Simulation summary

formula  space group  system  theory  result
Lu2Sn2O7  Fd-3m  Sn on Lu's site  DFT-HSE06  transition level above valence band (+1/-1) 2.92 eV; transition level below conduction band (+1/-1) 1.50 eV
rynersonite (CaTa₂O₆)  -  (100) slab, terminated by 2 O, with Ca beneath  DFT-r2SCAN  surface energy 1.5 J/m²
Ba₂Cu₂ThS₅(100)  C2/m  Ba-terminated, with S beneath, from the bulk band edges  DFT-r2SCAN  ionization potential 3.9 eV
cristobalite-type BPO4  I-4  C on O's site, in the growth that favours it most  r2SCAN with HSE06 band edges  formation energy with Fermi level in mid gap 4.23 eV